First-principles data

With PBEsol+DMFT at 600 K with a fixed double counting, paramagnetic, we obtain for LiFe3Ni3P4 (P-6m2) (double counting: fixed, kelvin: 600) a DMFT gap in the paramagnetic phase of 0.0 eV, a DMFT mass enhancement of 1.90, a DMFT Sommerfeld coefficient C_el/T per formula unit of 44.5 mJ/(mol K²), a maximum single-axis long-lived local moment of the paramagnetic phase from DMFT of 0.80 μB and a largest DMFT instantaneous on-site magnetic moment (z component) of 1.88 μB.
With r2SCAN meta-GGA, we obtain for CaMg(BO3)F (Pnma) a shear modulus of elasticity of 51 GPa and a Young modulus of 132 GPa.
With r²SCAN+rVV10, we obtain for CeScCdH7 (C2/m) an enthalpy of formation of -0.38 eV/atom.
Calculations on PtN2O7 (P-1) with r²SCAN+rVV10 yield an enthalpy of formation of -0.32 eV/atom.
With r²SCAN+rVV10, we obtain for Hg2Te (P6/mmm) an enthalpy of formation of 0.14 eV/atom.
With r2SCAN meta-GGA, we obtain for Zn2Au2O3 (P2/c) an enthalpy of formation of -0.94 eV/atom.
Calculations on Mn3Ni (P6_3/mmc) with r²SCAN, by a search for non-collinear orders yield a total magnetization from a noncollinear calculation of 0.00 μB per formula unit.
Calculations on hafnium carbonate (Pbcn) (no spin) with r²SCAN+rVV10 yield an enthalpy of formation of -2.17 eV/atom.
Calculations on Mo2Fe3Si(210) surface (P4_332) with r2SCAN meta-GGA yield an E_surf of 2.83 J m-2.
With r2SCAN meta-GGA, we obtain for Li4CoFeS4 (P3m1) a shear modulus of elasticity of 14 GPa and a Young modulus of 39 GPa.
Calculations on Cr2ZnGe (P21) (no spin) with r2SCAN meta-GGA yield a theoretical density of 7.87 g/cm3, a cohesive energy E_c of 2.78 eV/atom and a N(E_F) of 0.54 per eV per atom.
Calculations on Ta3Pt4C (Pm) with r2SCAN meta-GGA yield a magnetic moment of 0.00 μ_B/atom.
Calculations on Ta17CrC9 (P3m1) with r2SCAN meta-GGA yield a shear modulus of elasticity of 152 GPa and a Young modulus of 381 GPa.
Calculations on MgSb2S4(101) surface (Pnma) with r²SCAN+rVV10 yield an E_surf of 0.45 J m-2.
With r2SCAN meta-GGA, we obtain for Ti3Nb2Mn5 (I4/m) a maximum local magnetic moment of 1.08 μB, a magnetic polarization J of 0.17 T and a magnitude of the spin polarisation of the Fermi-level density of states of 65 %.
With r2SCAN meta-GGA, we obtain for ThFe2B2 (Cmmm) a maximum local magnetic moment of 1.53 μB, a magnetic polarization J of 0.00 T, a magnitude of the spin polarisation of the Fermi-level density of states of 0.00 % and a lowest energy among non-FM spin configurations, referenced to FM of -33 meV per magnetic atom.